Calculated properties

## ordered SnTe₀.₈S₀.₂ (space group R3m)
r²SCAN+SOC results
band gap Eg including spin-orbit coupling (r2SCAN): 0.00 eV

## Ca₅Al₂Si₃O₁₄ (space group C2/c)
HSE06 results
computed smallest direct gap: 6.59 eV
computed electronic band gap Eg with SOC included: 6.59 eV

## Mg₅In₃ (space group Cmmm)
r2SCAN results
stiffness coefficient c11: 68.9 GPa
stiffness coefficient c12: 34.8 GPa
stiffness coefficient c13: 36.0 GPa
stiffness coefficient c22: 76.3 GPa
stiffness coefficient c23: 24.9 GPa
stiffness coefficient c33: 76.1 GPa

## CsDy(C₂O₄)(SO₄)·H₂O (space group P2₁/c)
r²SCAN+rVV10 results
energy spacing of the two uppermost valence bands: 0.00 eV

## BaFe₂Al₃ (space group Cmcm)
r2SCAN results
Vzz(Ba): -15.6 ×10²¹ V/m²
quadrupole asymmetry parameter for barium: 0.38
magnitude of CQ(Ba): 89.0 MHz
Ba NQR frequency ν_NQR (highest line): 45.6 MHz
Vzz(Fe): -8.66 ×10²¹ V/m²
quadrupole asymmetry parameter for iron: 0.39

## HgGeAsBr (space group P3m1)
r²SCAN+rVV10 results
mean Bader atomic volume of mercury: 26.8 Å3
mean Bader atomic volume of germanium: 19.9 Å3
mean Bader atomic volume of arsenic: 28.8 Å3
mean Bader atomic volume of bromine: 31.6 Å3

## YNi₅B₂ (space group Immm)
r2SCAN results
Re(ε) at 633 nm: -9.1
imaginary part of the dielectric constant at a wavelength of 633 nm: 23

## AgCoTe₄ (space group C2/m)
r²SCAN+rVV10 results
Bader partial charge averaged over Ag sites: 0.09 e
Bader partial charge averaged over Co sites: 0.17 e
Bader partial charge averaged over Te sites: -0.06 e

## Ag₅As (space group Amm2)
r2SCAN results
λ at the reflectance dip: 720 nm
reflectivity at the dip: 69 %

## EuCuGa3 (space group I4mm)
r2SCAN results
average interband contribution to Im(ε) in the 800–2500 nm range: 44

## Pd2Au4Bi3 (space group C2/m)
r2SCAN results
atomic volume: 20.6 Å³/atom

## francium bromide (FrBr) (space group Fm3̄m)
HSE06 results
computed band gap: 5.01 eV

## Sc₄Mg₃Hf (space group P4/mmm)
r2SCAN results
reflectance at 450 nm: 51 %
reflectance at 550 nm: 52 %
reflectance at 633 nm: 58 %
reflectance at 650 nm: 59 %

## Pt5Zn6 (space group Immm)
r2SCAN results
stiffness coefficient c11: 268 GPa
stiffness coefficient c12: 143 GPa
stiffness coefficient c13: 81.1 GPa
stiffness coefficient c22: 265 GPa
stiffness coefficient c23: 128 GPa
stiffness coefficient c33: 243 GPa

## CsHfCl₁₄ (space group P1)
r²SCAN+rVV10 results
atomic volume: 30.2 Å³/atom

## Rb2MnFeCl6 (space group Immm)
r²SCAN+U+rVV10 results
NV (300 K): 1.3e+20 cm^-3
energy separation to the next valence band of the same spin: 0.62 eV
energy distance to the opposite-spin VBM: 0.97 eV